{"compound": "BaBr6Ga2", "space_group": "R3, No. 146", "method": "r²SCAN+rVV10", "energy above the convex hull [meV atom⁻¹]": 36, "cohesive energy per atom [eV atom⁻¹]": 3.29, "ρ [g/cm^3]": 3.96}
{"compound": "tantalum oxynitride", "space_group": "C2/m, No. 12", "system": "neutral oxygen vacancy defect, Wyckoff position 4i (0.36, 0, 0.79), O-rich limit", "method": "DFT-r2SCAN", "formation energy [eV]": 6.08}
{"compound": "Cl6IrMn", "space_group": "C2, No. 5", "method": "r²SCAN+U+rVV10", "magnetic moment per atom [μB per atom]": 0.50}
{"compound": "witherite (barium carbonate)", "space_group": "Pnma, No. 62", "system": "(001) slab, terminated by Ba over O, from the bulk band edges", "method": "DFT-r2SCAN", "IP [eV]": 4.62}